Simulation summary

bare monoclinic HfO2(001), Mo atom (in F4Mo; bonded to 4 F, and to 2 O of the surface) of reacted MoF6 (split into F4Mo (on Hf and O) and 2 × F (on Hf)), coverage 0.95 per nm² | r²SCAN on r²SCAN+rVV10 geometries (remark: the surface is metastable, as it has a lower form; other products may be lower; less sure, as electrons probably drifted into a level that the hole pulls down) | Bader charge of Mo (with the core hole, counting its charge) 2.66 e | adsorbate's gain of Bader electrons with the core hole (which overstates the charge transfer) 0.88